Relaxed structures from a DFT study of these cases:
- a 2-atom Re cluster on monolayer MoS2
- a single Re adatom on monolayer MoS2
- a 3-atom Re cluster on monolayer MoS2
- a 4-atom Re cluster on monolayer MoS2
- a 5-atom Re cluster on monolayer MoS2
- a 6-atom Re cluster on monolayer MoS2

They can include metastable forms and reference structures, such as a clean host or a free molecule. Learned potentials proposed many of the starting structures, and made any amorphous part.

A slab (Mo16Re5S32, net moment 1 μB), relaxed in PBEsol:
53
Lattice="12.5632 0 0 6.2816 10.8801 0 0 0 21.3849" pbc="T T F"
S 1.579 0.908 1.948
S 3.144 3.619 1.948
S 9.417 3.601 1.94
S 12.56 3.629 1.94
S 7.862 6.341 1.938
S 11.012 6.364 1.94
S 6.269 9.074 1.95
S 4.713 0.905 1.974
S 7.848 0.9 1.981
S 10.977 0.902 1.954
S 6.284 3.61 1.974
S 4.698 6.354 1.95
S 14.13 6.363 1.954
S 9.438 9.073 1.975
S 12.567 9.073 1.981
S 15.71 9.063 1.984
Mo 3.137 0.012 3.524
Mo 6.276 0.003 3.546
Mo 9.425 0.002 3.537
Mo 12.562 0.021 3.5
Mo 4.699 2.718 3.523
Mo 7.863 2.717 3.534
Mo 10.994 2.72 3.505
Mo 14.126 2.724 3.503
Mo 6.262 5.442 3.487
Mo 9.461 5.418 3.475
Mo 12.564 5.439 3.505
Mo 15.685 5.43 3.5
Mo 4.731 8.149 3.53
Mo 7.84 8.176 3.487
Mo 11.001 8.152 3.534
Mo 14.133 8.157 3.537
S 7.876 6.333 4.984
S 1.559 0.928 5.073
S 4.701 0.913 5.097
S 7.856 0.906 5.102
S 11.002 0.918 5.078
S 3.117 3.626 5.073
S 6.281 3.635 5.136
S 9.441 3.638 5.075
S 12.563 3.627 5.067
S 4.679 6.317 5.12
S 10.993 6.325 5.075
S 14.128 6.333 5.078
S 6.292 9.109 5.119
S 9.415 9.063 5.137
S 12.566 9.064 5.102
S 15.717 9.059 5.09
Re 7.607 6.488 7.239
Re 6.487 4.368 7.342
Re 5.204 6.188 7.331
Re 8.88 8.52 7.341
Re 6.662 8.717 7.332

A slab (Mo16Re5S32, net moment 1 μB), relaxed in rev-vdW-DF2:
53
Lattice="12.6803 0 0 6.3402 10.9815 0 0 0 21.5842" pbc="T T F"
S 1.594 0.917 1.971
S 4.757 0.914 1.998
S 7.921 0.908 2.005
S 11.08 0.911 1.976
S 6.342 3.645 1.999
S 9.506 3.636 1.961
S 3.173 3.652 1.971
S 12.678 3.662 1.962
S 4.742 6.411 1.975
S 7.935 6.4 1.963
S 11.115 6.422 1.962
S 14.262 6.421 1.977
S 15.856 9.148 2.006
S 6.329 9.159 1.974
S 9.524 9.158 2
S 12.684 9.158 2.005
Mo 12.679 0.024 3.533
Mo 11.097 2.745 3.537
Mo 14.258 2.75 3.535
Mo 6.32 5.493 3.522
Mo 9.551 5.467 3.506
Mo 12.682 5.489 3.537
Mo 15.829 5.48 3.533
Mo 7.913 8.253 3.522
Mo 3.166 0.013 3.556
Mo 6.335 0.003 3.58
Mo 9.512 0.002 3.569
Mo 4.742 2.742 3.556
Mo 7.938 2.742 3.567
Mo 4.773 8.226 3.561
Mo 11.104 8.227 3.567
Mo 14.264 8.233 3.569
S 7.949 6.392 5.025
S 1.575 0.938 5.114
S 4.745 0.921 5.141
S 7.93 0.914 5.145
S 11.103 0.928 5.12
S 3.146 3.658 5.114
S 9.531 3.67 5.115
S 12.68 3.66 5.109
S 11.098 6.383 5.115
S 14.258 6.393 5.12
S 12.683 9.148 5.145
S 15.862 9.145 5.132
S 6.341 3.668 5.18
S 4.721 6.378 5.162
S 9.504 9.147 5.18
S 6.347 9.195 5.162
Re 7.671 6.552 7.298
Re 6.546 4.42 7.417
Re 5.253 6.247 7.396
Re 8.953 8.596 7.417
Re 6.724 8.797 7.397

A slab (Mo16Re5S32, net moment 0.9 μB), relaxed in PBEsol:
53
Lattice="12.5632 0 0 6.2816 10.8801 0 0 0 21.3849" pbc="T T F"
S 9.425 3.565 1.937
S 12.56 3.564 1.937
S 7.817 6.369 1.944
S 10.993 6.357 1.886
S 14.168 6.369 1.943
S 1.567 0.903 1.973
S 4.711 0.93 1.956
S 7.855 0.903 1.973
S 10.993 0.884 1.985
S 3.147 3.62 1.956
S 6.276 3.62 1.957
S 4.712 6.357 1.959
S 6.276 9.069 1.985
S 9.393 9.101 1.953
S 12.592 9.101 1.952
S 15.709 9.07 1.985
Mo 9.393 5.396 3.42
Mo 12.593 5.396 3.419
Mo 10.993 8.216 3.45
Mo 3.166 0.027 3.522
Mo 6.256 0.028 3.522
Mo 1.586 2.724 3.521
Mo 4.711 2.727 3.533
Mo 7.837 2.724 3.522
Mo 10.993 2.707 3.54
Mo 3.149 5.428 3.509
Mo 6.273 5.428 3.51
Mo 4.711 8.151 3.539
Mo 7.861 8.161 3.539
Mo 14.124 8.161 3.539
Mo 6.288 10.877 3.545
Mo 15.697 10.877 3.546
S 10.993 6.348 4.819
S 1.59 0.919 5.088
S 4.711 0.924 5.104
S 7.832 0.919 5.088
S 10.993 0.892 5.101
S 3.141 3.637 5.089
S 6.282 3.637 5.09
S 9.419 3.617 5.137
S 12.567 3.617 5.136
S 4.711 6.327 5.087
S 7.864 6.328 5.13
S 14.123 6.327 5.128
S 6.282 9.061 5.095
S 15.703 9.06 5.096
S 9.425 9.093 5.155
S 12.561 9.093 5.155
Re 9.631 5.618 6.459
Re 12.357 5.618 6.459
Re 10.994 7.886 6.459
Re 9.879 6.748 8.486
Re 12.117 6.751 8.484

A slab (Mo16Re5S32, net moment 0.9 μB), relaxed in rev-vdW-DF2:
53
Lattice="12.6803 0 0 6.3402 10.9815 0 0 0 21.5842" pbc="T T F"
S 11.095 6.415 1.903
S 1.582 0.912 1.998
S 4.755 0.94 1.979
S 7.928 0.912 1.998
S 11.095 0.891 2.01
S 9.511 3.6 1.959
S 12.679 3.6 1.959
S 3.175 3.654 1.981
S 6.335 3.654 1.981
S 4.755 6.416 1.984
S 7.891 6.426 1.967
S 14.299 6.427 1.967
S 6.334 9.154 2.01
S 9.483 9.187 1.976
S 12.708 9.186 1.976
S 15.856 9.154 2.01
Mo 9.482 5.446 3.451
Mo 12.709 5.446 3.451
Mo 3.179 5.479 3.543
Mo 6.331 5.479 3.543
Mo 11.095 8.291 3.48
Mo 3.196 0.029 3.554
Mo 6.314 0.029 3.555
Mo 1.6 2.75 3.554
Mo 7.91 2.75 3.554
Mo 11.095 2.733 3.571
Mo 4.755 2.752 3.565
Mo 4.755 8.227 3.574
Mo 7.936 8.237 3.571
Mo 14.255 8.237 3.571
Mo 6.347 10.978 3.58
Mo 15.844 10.978 3.58
S 11.095 6.409 4.858
S 1.605 0.927 5.132
S 4.755 0.934 5.147
S 7.905 0.927 5.132
S 11.095 0.903 5.144
S 3.171 3.67 5.131
S 6.34 3.67 5.131
S 4.755 6.387 5.132
S 6.343 9.144 5.14
S 15.847 9.144 5.14
S 9.508 3.651 5.178
S 12.682 3.651 5.178
S 7.942 6.387 5.173
S 14.249 6.387 5.173
S 9.513 9.176 5.197
S 12.677 9.176 5.197
Re 9.727 5.677 6.529
Re 12.463 5.677 6.529
Re 11.095 7.956 6.521
Re 9.967 6.816 8.557
Re 12.225 6.815 8.557

A slab (Mo16Re6S32, net moment 2 μB), relaxed in r2SCAN+rVV10:
54
Lattice="12.6896 0 0 6.3448 10.9895 0 0 0 21.6" pbc="T T F"
S 9.509 9.185 1.937
S 4.786 0.934 1.994
S 7.948 0.917 2.021
S 11.098 0.923 2.025
S 1.546 0.954 1.974
S 6.356 3.643 1.987
S 9.521 3.645 2.019
S 3.165 3.67 1.995
S 12.67 3.674 2.019
S 4.74 6.416 1.994
S 7.934 6.362 1.968
S 11.1 6.396 2.01
S 14.272 6.397 1.999
S 6.333 9.164 2.011
S 12.731 9.168 1.987
S 15.883 9.165 2.005
Mo 3.15 0.056 3.489
Mo 4.764 2.762 3.541
Mo 6.324 5.469 3.524
Mo 7.938 8.194 3.478
Mo 14.311 8.227 3.546
Mo 11.116 8.262 3.491
Mo 12.688 0.013 3.565
Mo 7.929 2.747 3.576
Mo 11.101 2.748 3.588
Mo 14.265 2.763 3.559
Mo 9.51 5.478 3.566
Mo 12.693 5.503 3.57
Mo 15.856 5.49 3.558
Mo 4.757 8.239 3.569
Mo 12.707 10.982 3.567
Mo 15.868 10.985 3.584
S 9.493 9.2 4.933
S 1.587 0.934 5.1
S 7.932 0.914 5.136
S 11.109 0.91 5.142
S 3.175 3.663 5.113
S 6.331 3.668 5.117
S 9.512 3.667 5.143
S 12.694 3.678 5.133
S 4.756 6.39 5.108
S 7.896 6.361 5.114
S 14.284 6.407 5.127
S 12.744 9.149 5.116
S 15.871 9.145 5.133
S 4.734 0.893 5.161
S 11.077 6.45 5.186
S 6.376 9.136 5.179
Re 9.459 9.236 7.24
Re 8.21 6.711 7.318
Re 10.625 7.204 7.298
Re 7.149 8.721 7.322
Re 12.279 9.03 7.313
Re 11.076 10.958 7.296

A slab (Mo16Re6S32, net moment 4 μB), relaxed in r2SCAN+rVV10:
54
Lattice="12.6896 0 0 6.3448 10.9895 0 0 0 21.6" pbc="T T F"
S 1.584 0.915 2.002
S 4.758 0.924 1.986
S 7.933 0.915 2.002
S 11.103 0.915 2.018
S 9.509 3.634 1.985
S 12.697 3.635 1.986
S 3.179 3.659 1.986
S 6.338 3.659 1.987
S 4.759 6.413 2.002
S 7.903 6.418 1.986
S 11.102 6.41 1.951
S 14.303 6.418 1.988
S 6.344 9.159 2.018
S 9.496 9.179 1.986
S 12.709 9.177 1.988
S 15.864 9.159 2.017
Mo 9.471 5.467 3.5
Mo 12.735 5.468 3.501
Mo 11.101 8.295 3.501
Mo 0.005 0.003 3.573
Mo 3.189 0.022 3.551
Mo 6.329 0.021 3.551
Mo 9.512 0.003 3.573
Mo 4.758 2.747 3.552
Mo 1.613 2.751 3.551
Mo 7.905 2.75 3.551
Mo 11.103 2.756 3.567
Mo 3.184 5.47 3.551
Mo 6.335 5.471 3.551
Mo 4.759 8.237 3.573
Mo 7.938 8.239 3.567
Mo 14.271 8.239 3.566
S 11.102 6.41 4.854
S 1.599 0.924 5.115
S 4.759 0.931 5.121
S 7.919 0.922 5.115
S 11.104 0.912 5.126
S 3.186 3.656 5.121
S 6.331 3.656 5.121
S 4.759 6.397 5.115
S 6.342 9.161 5.126
S 15.866 9.16 5.127
S 9.485 3.644 5.174
S 12.722 3.646 5.172
S 7.899 6.392 5.175
S 14.309 6.392 5.179
S 9.518 9.195 5.172
S 12.69 9.196 5.179
Re 9.794 5.654 6.594
Re 12.415 5.655 6.592
Re 11.103 7.925 6.591
Re 11.105 5.007 8.566
Re 9.888 7.116 8.565
Re 12.325 7.116 8.562

A slab (Mo16Re6S32, net moment 2 μB), relaxed in PBEsol:
54
Lattice="12.5632 0 0 6.2816 10.8801 0 0 0 21.3849" pbc="T T F"
S 1.529 0.943 1.937
S 6.292 3.607 1.949
S 7.858 6.301 1.931
S 9.413 9.091 1.908
S 12.602 9.077 1.945
S 4.739 0.923 1.954
S 7.867 0.909 1.981
S 10.988 0.914 1.986
S 3.135 3.632 1.958
S 9.427 3.61 1.979
S 12.544 3.638 1.981
S 10.989 6.334 1.97
S 14.129 6.331 1.958
S 4.694 6.354 1.955
S 6.272 9.072 1.973
S 15.725 9.074 1.964
Mo 12.562 0.01 3.531
Mo 3.119 0.054 3.457
Mo 4.718 2.733 3.508
Mo 7.85 2.721 3.539
Mo 14.124 2.734 3.523
Mo 6.264 5.417 3.489
Mo 9.416 5.426 3.531
Mo 15.699 5.436 3.521
Mo 12.566 5.45 3.535
Mo 7.859 8.114 3.453
Mo 14.165 8.145 3.505
Mo 4.71 8.157 3.533
Mo 11.005 8.181 3.463
Mo 12.578 10.87 3.53
Mo 15.708 10.874 3.546
Mo 10.99 2.721 3.552
S 9.399 9.111 4.912
S 1.573 0.922 5.07
S 4.689 0.885 5.125
S 7.852 0.904 5.102
S 10.997 0.9 5.107
S 3.144 3.628 5.08
S 6.27 3.635 5.085
S 9.416 3.633 5.109
S 12.568 3.641 5.099
S 4.711 6.327 5.075
S 7.818 6.293 5.084
S 14.142 6.346 5.093
S 6.308 9.046 5.146
S 12.616 9.054 5.079
S 15.706 9.054 5.097
S 10.967 6.383 5.154
Re 9.352 9.176 7.211
Re 8.12 6.626 7.285
Re 10.516 7.147 7.259
Re 7.055 8.636 7.283
Re 12.185 8.947 7.279
Re 10.988 10.877 7.259

A slab (Mo16Re6S32, net moment 2 μB), relaxed in rev-vdW-DF2:
54
Lattice="12.6803 0 0 6.3402 10.9815 0 0 0 21.5842" pbc="T T F"
S 9.501 9.176 1.928
S 4.783 0.932 1.979
S 7.94 0.916 2.006
S 11.089 0.922 2.009
S 1.546 0.952 1.959
S 6.35 3.642 1.972
S 9.515 3.644 2.003
S 3.165 3.666 1.98
S 12.661 3.672 2.003
S 4.738 6.412 1.978
S 7.93 6.361 1.955
S 11.092 6.393 1.995
S 14.261 6.392 1.981
S 6.33 9.156 1.996
S 12.72 9.161 1.971
S 15.871 9.158 1.988
Mo 3.148 0.056 3.489
Mo 4.761 2.76 3.54
Mo 6.321 5.466 3.521
Mo 7.93 8.189 3.484
Mo 14.299 8.22 3.54
Mo 11.109 8.256 3.494
Mo 12.68 0.012 3.562
Mo 7.922 2.746 3.572
Mo 11.092 2.747 3.584
Mo 14.256 2.76 3.555
Mo 9.503 5.476 3.564
Mo 12.685 5.501 3.567
Mo 15.845 5.487 3.553
Mo 4.753 8.233 3.565
Mo 12.696 10.973 3.566
Mo 15.855 10.976 3.58
S 9.487 9.195 4.947
S 1.586 0.933 5.111
S 7.927 0.914 5.145
S 3.172 3.662 5.122
S 6.328 3.667 5.128
S 12.686 3.675 5.141
S 4.752 6.386 5.116
S 7.891 6.351 5.127
S 14.276 6.402 5.136
S 12.733 9.138 5.124
S 15.856 9.138 5.141
S 4.732 0.894 5.17
S 11.1 0.91 5.15
S 9.505 3.664 5.152
S 11.07 6.442 5.2
S 6.365 9.133 5.188
Re 10.609 7.219 7.322
Re 12.287 9.036 7.347
Re 9.438 9.257 7.269
Re 11.077 10.97 7.332
Re 8.192 6.697 7.351
Re 7.129 8.72 7.351

A slab (Mo16Re6S32, net moment 3.9 μB), relaxed in PBEsol:
54
Lattice="12.5632 0 0 6.2816 10.8801 0 0 0 21.3849" pbc="T T F"
S 9.418 3.585 1.947
S 12.567 3.585 1.947
S 10.993 6.347 1.901
S 7.814 6.364 1.946
S 14.172 6.364 1.947
S 9.389 9.091 1.947
S 12.598 9.091 1.946
S 1.568 0.905 1.967
S 4.711 0.92 1.955
S 7.855 0.905 1.967
S 10.993 0.898 1.976
S 3.152 3.621 1.955
S 6.271 3.62 1.955
S 4.711 6.35 1.967
S 6.274 9.072 1.975
S 15.712 9.072 1.976
Mo 9.378 5.414 3.444
Mo 12.608 5.415 3.443
Mo 10.993 8.211 3.443
Mo 0.003 0.002 3.537
Mo 3.157 0.018 3.519
Mo 6.266 0.017 3.519
Mo 9.419 0.002 3.537
Mo 1.593 2.725 3.519
Mo 4.711 2.72 3.532
Mo 7.829 2.725 3.52
Mo 10.992 2.714 3.536
Mo 3.148 5.418 3.52
Mo 6.274 5.418 3.519
Mo 4.712 8.156 3.537
Mo 7.846 8.164 3.536
Mo 14.139 8.163 3.537
S 10.993 6.347 4.831
S 1.585 0.915 5.085
S 4.712 0.911 5.095
S 7.837 0.914 5.085
S 10.993 0.898 5.095
S 3.144 3.624 5.096
S 6.278 3.625 5.096
S 9.4 3.612 5.139
S 12.586 3.612 5.139
S 4.712 6.33 5.085
S 7.828 6.335 5.139
S 14.156 6.335 5.14
S 6.274 9.071 5.095
S 9.421 9.093 5.14
S 12.565 9.093 5.138
S 15.712 9.071 5.095
Re 9.667 5.581 6.494
Re 12.318 5.581 6.494
Re 10.993 7.877 6.494
Re 10.991 4.961 8.523
Re 9.793 7.039 8.524
Re 12.192 7.041 8.524

A slab (Mo16Re6S32, net moment 3.7 μB), relaxed in rev-vdW-DF2:
54
Lattice="12.6803 0 0 6.3402 10.9815 0 0 0 21.5842" pbc="T T F"
S 11.095 6.406 1.945
S 1.583 0.914 1.988
S 4.755 0.923 1.971
S 7.928 0.914 1.988
S 11.095 0.913 2.003
S 9.504 3.63 1.968
S 12.686 3.631 1.969
S 3.177 3.657 1.971
S 6.334 3.656 1.971
S 4.755 6.409 1.988
S 7.897 6.416 1.968
S 14.294 6.415 1.968
S 6.338 9.152 2.003
S 9.487 9.171 1.968
S 12.703 9.171 1.968
S 15.852 9.152 2.003
Mo 3.186 0.018 3.549
Mo 6.324 0.018 3.548
Mo 4.755 2.745 3.549
Mo 7.902 2.75 3.549
Mo 1.608 2.75 3.549
Mo 3.178 5.468 3.549
Mo 6.333 5.468 3.549
Mo 9.455 5.458 3.499
Mo 12.736 5.459 3.499
Mo 11.095 8.3 3.499
Mo 0.004 0.003 3.57
Mo 9.506 0.002 3.57
Mo 11.095 2.753 3.564
Mo 4.755 8.231 3.57
Mo 7.932 8.232 3.564
Mo 14.259 8.232 3.564
S 11.095 6.406 4.86
S 1.598 0.923 5.126
S 4.756 0.928 5.132
S 7.912 0.922 5.126
S 11.095 0.909 5.138
S 3.181 3.654 5.132
S 6.329 3.654 5.132
S 4.755 6.391 5.126
S 6.335 9.154 5.138
S 15.855 9.154 5.138
S 9.479 3.637 5.184
S 12.712 3.637 5.184
S 7.889 6.39 5.185
S 14.302 6.39 5.185
S 9.506 9.19 5.184
S 12.685 9.191 5.185
Re 9.778 5.645 6.621
Re 12.413 5.646 6.62
Re 11.095 7.927 6.62
Re 11.096 4.993 8.603
Re 9.872 7.113 8.603
Re 12.32 7.113 8.602
